First-principles data

- Co8Cr (I4/mmm): PBEsol (remark: doubtful) unit-cell edge length a 7.360 angstrom, length of lattice vector c 3.470 angstrom, volumetric mass density 9.249 g/cm3, average nearest-neighbor distance 2.452 angstrom, d_min(Co–first shell) 2.451 angstrom, distance from Co to its farthest first-shell neighbor 2.455 angstrom
- Cr5RbS8 (C2/m), biaxial ε_∥ = +0.5%, (001) plane: r2SCAN magnetic moment per atom 1.07 Bohr magnetons per atom